First-principles data

| compound | space group | system | method | result |
|---|---|---|---|---|
| MnP-type palladium monosilicide | - | As incorporated on the Si sublattice (AsSi), 1 out of 16 | r2SCAN+rVV10 | DOS within ~0.4 eV of EF 0.279 states/eV per atom |
| Ta2Ge | I4/mcm | Sn substituting for Ge, 12.5% Sn | HSE06 | DOS within ~0.4 eV of EF 0.458 states/eV per atom |
| MgYSn2 intermetallic | I-42m | neutral missing Mg atom (VMg), 32-atom supercell | LDA | DOS within ~0.4 eV of EF 0.369 states/eV per atom |
| MgLa2Y intermetallic | C2/m | neutral Mg antisite on the Y site (MgY), 32-atom supercell | r2SCAN | DOS within ~0.4 eV of EF 1.184 states/eV per atom |
| MnP-type platinum silicide | - | - | HSE12s | DOS within ~0.4 eV of EF 0.194 states/eV per atom |
| Mo7Ag intermetallic | C2/m | neutral Mo antisite on the Ag site (MoAg), 32-atom supercell | r2SCAN+rVV10 | DOS within ~0.4 eV of EF 0.639 states/eV per atom |
| TiPt8 intermetallic | I4/mmm | Li incorporated on the Pt sublattice (LiPt) (next to 11 Pt and 1 Ti), 4.17% Li-doped | HSE06 | DOS within ~0.4 eV of EF 0.554 states/eV per atom |
| NiAu4Cu3 | Pmmm | neutral Cu vacancy (next to 8 Au, 2 Cu and 2 Ni), 32-atom cell | PBEsol | DOS within ~0.4 eV of EF 0.530 states/eV per atom |
| Pd6AuZn intermetallic | P4/mmm | neutral Pd antisite on the Au site (PdAu), 32-atom supercell | r2SCAN | DOS within ~0.4 eV of EF 0.945 states/eV per atom |
| hafnium zirconium nitride (HfZrN) | P3m1 | - | WC | DOS within ~0.4 eV of EF 0.752 states/eV per atom |
| Sc5IrPt4 intermetallic | P4/mmm | neutral missing Pt atom (VPt) (14-fold site), 40-atom supercell | PBEsol | DOS within ~0.4 eV of EF 0.650 states/eV per atom |
| Ca3LaPt8 | Cm | Y substituting for Ca (next to 4 Ca and 12 Pt), 1 in 9 | TM | DOS within ~0.4 eV of EF 0.598 states/eV per atom |
| Pt4Ni3Cu9 intermetallic | Amm2 | - | r2SCAN | DOS within ~0.4 eV of EF 0.585 states/eV per atom; spin polarization near the Fermi level -38.57 %; largest local magnetic moment (spin contribution) 0.877 μB |
| CrFe4Rh intermetallic | F-43m | neutral Fe antisite on the Rh site (FeRh), 24-atom supercell | r2SCAN | DOS within ~0.4 eV of EF 0.811 states/eV per atom; spin polarization near the Fermi level 30.63 %; total magnetization of the cell 60.16 μB; largest local magnetic moment (spin contribution) 3.130 μB |
| titanium iridium oxide (Ti3IrO) | Cmcm | Mn incorporated on the Ir sublattice (MnIr), 1 out of 6 | r2SCAN | DOS within ~0.4 eV of EF 0.588 states/eV per atom |
| VIrRhCo intermetallic | P2/m | - | HSE06 | DOS within ~0.4 eV of EF 0.390 states/eV per atom |